## WMoSi$_4$ (space group #3), neutral V$_{W}$ (site 2 of 3), vs. pure elements, 36 atoms/cell
PET-MAD-S 1.6 (machine-learned potential) results
formation energy E$_f$: 2.12 eV

## PbSiC$_2$(11$\bar{2}$0) slab (space group #156), film thickness 5.1 Å
LDA results
ionization potential (IP): 4.89 eV

## hexagonal CdS
PBEsol results
remark: doubtful
mean electronic dielectric constant ε$_∞$: 6.294
long-wavelength refractive index n$_∞$ averaged over polarisation directions: 2.509
experiment: electronic permittivity = 5.31 (wurtzite), refractive index = 2.5 (greenockite)

## orthorhombic Cu$_2$GeSe$_3$(100) slab, film thickness 8.0 Å
r2SCAN results
remark: doubtful
D(E) averaged from about 0.2 eV below to about 0.2 eV above E$_F$: 0.138 states/eV per atom

## η2-AlCu(100) slab, film thickness 15.9 Å
PBE results
D(E) averaged from about 0.2 eV below to about 0.2 eV above E$_F$: 0.294 states/eV per atom

## NaLaOSe(11$\bar{2}$0) slab (space group #160), film thickness 16.0 Å
PBE0@PBE results
ionization potential (IP): 4.92 eV

## MgCdHg3S5 (space group Imm2), (100) surface, 8.3 Å film
PBEsol results
surface formation energy: 0.34 J m⁻²

## Bi6Te6SeS2, sheet
PET-MAD-S 1.6 (machine-learned potential) results
formation energy from the elements: -0.33 eV per atom

## InPb$_4$Te$_5$(100) slab (space group #139), film thickness 4.5 Å
PBEsol results
work function Φ: 4.08 eV

## Pd$_2$TeSe$_3$ (space group #4)
PET-OMat-S (machine-learned potential) results
remark: without LO-TO splitting
highest phonon wavenumber at q = 0 (without LO–TO splitting): 192 cm^-1

## In4Te3S, sheet
r2SCAN results
remark: doubtful
ionization potential (IP): 5.74 eV

## Ga$_4$P$_2$AsSb (space group #8)
PBEsol results
shortest interatomic distance: 2.342 angstrom

## In2SeS (space group Pm), sheet, 1 layer
LDA results
ionization potential (IP): 6.15 eV

## InGa$_2$P$_3$(010) slab (space group #44), film thickness 11.8 Å
HSE06@PBE results
electron affinity χ: 4.18 eV

## MnAl6 (space group Cmcm), Ti substituting for Mn, 1 in 4
PBEsol results
unit-cell parameter a: 7.581 angstrom
b-axis lattice constant: 6.474 angstrom
lattice constant c: 8.876 angstrom
average bond length at the dopant site (10 nearest neighbors): 2.642 angstrom
volume change per atom: 3.586 %

## cubic BP(110) slab, film thickness 14.4 Å
revPBE results
calculated E$_{gap}$: 0.39 eV
experiment: bulk BP (adamantine, F-43m): band gap = 2.0 eV (300 K)

## InGaO3 (space group R3c), neutral In vacancy, 40-atom cell, from the pure elements
r2SCAN results
remark: doubtful: it includes the strain energy of another functional's geometry
formation energy E$_f$: 9.30 eV

## WMo3Te8 (space group P-6m2), neutral Te vacancy (site 2 of 4), 36-atom cell
rVV10 results
average outward movement of the atoms coordinating the defect site: 0.478 angstrom
maximum displacement of a host atom from its unrelaxed position: 1.778 angstrom

## NbN (space group P-3m1), O substituting for N, 1 in 18
r2SCAN results
substitution energy E$_{sub}$: -1.65 eV

## Ga$_3$P$_3$H$_2$ (space group #160), freestanding sheet, thickness of 2 layers
r2SCAN+D3(BJ) results
remark: doubtful
electron affinity χ: 1.93 eV

## Ta$_2$Si(101) slab (space group #140), film thickness 9.7 Å
PBEsol results
D(E) averaged from about 0.2 eV below to about 0.2 eV above E$_F$: 0.834 states/eV per atom

## Mg$_2$ZnO$_3$(010) slab (space group #71), film thickness 8.6 Å
WC results
calculated E$_{gap}$: 2.58 eV

## Ti2MnCo (space group P4/mmm), (110) surface, 6.3 Å film
PBE results
D(E) averaged from about 0.2 eV below to about 0.2 eV above E$_F$: 1.067 states/eV per atom
spin polarisation near the Fermi level: -33.53 %
maximum spin magnetic moment on a single atom: 2.101 Bohr magnetons

## CaC2-II (space group C2/c), (010) surface, 8.2 Å film
PBE0@PBE results
calculated direct band gap: 4.270 eV